* C₈H₈Cl₂CuNO₂ (P-1, No. 2): r²SCAN+rVV10 shifted to the HSE06 gap direct optical absorption onset E_onset at 1 μm⁻¹ 2.93 eV, theoretical onset energy in excess of the band gap Eg 0.05 eV, direct optical absorption onset E_onset at 10 μm⁻¹ 3.36 eV, coefficient of direct absorption for 589 nm light 0.00 per μm, ideal PCE at 0.5 μm absorber thickness (direct transitions only) 5.3 %
* Ba₃Gd₂O₇ (I4/mmm, No. 139): r²SCAN Ba 5d partial density of states at the Fermi level per eV per Ba atom 0.002, Gd 5d partial density of states at the Fermi level per eV per Gd atom 0.019, Gd 4f partial density of states at the Fermi level per eV per Gd atom 0.12, O 2p partial density of states at the Fermi level per eV per O atom 0.15